an extra Ar atom in amorphous Ru50Ta50, in one cell, at the highest saddle of the easiest endless path, with nearby atoms Ta 2.51, Ta 2.60, Ru 2.66, Ta 2.80, Ru 2.93, Ta 3.19 Å away, without zero-point energy
functional: PBEsol on rescaled r²SCAN geometries
remark: not checked against measurements; a site's energy may be too low, if the glass itself settled; a most stable site has a host atom moved to another place, and a lower one may have been missed; for H in metallic glasses such barriers are mostly above the measured ones; a learned potential made the glass
activation energy for diffusion Qd: 2.72 eV

indium zinc oxide (amorphous, 1 In per 2 Zn), In atom (bonded to 6 O; 3.76 Å from the defect) at an O vacancy holding two H (charge +2; as one H on metal and a hydroxyl; the missing O was bonded to 1 In and 3 Zn; nearest metals Zn at 1.9 Å, Zn at 2.0 Å, In at 2.2 Å, Zn at 2.2 Å and Zn at 2.8 Å)
functional: LAK on r²SCAN geometries
remark: such values missed their lab check, which had only other elements; a learned potential made the glass; the sign means little, as η is near 1
¹¹⁵In nuclear quadrupole coupling constant (C_Q): -147 MHz

clean AlSb(110), reaction H2S(g) → SH* + H* (dissociative adsorption; SH goes to the Al atom and H to the Sb atom) at two bonded surface atoms (bare Al and bare Sb), 1.61 nm² cell
functional: rev-vdW-DF2//r²SCAN+rVV10
remark: not checked against measurements
E_ads of the unreacted molecule (negative = bound): -0.89 eV
reaction energy with the separated reactants as the zero of energy, to the product: -0.74 eV

pristine (110) facet of rutile-phase GeO2, etch step *Ge + *OH + HCl(g) → *Ge-Cl + H2O(g) (HCl turning OH into H2O; once the site has reacted with 1 HCl), 1.07 nm² surface cell
functional: HSE06-D3(BJ)//r²SCAN+rVV10
remark: sensitive to the slab's thickness
bottom of the slab's unoccupied states relative to vacuum at the end of the step, with any evolved gas removed: -6.03 eV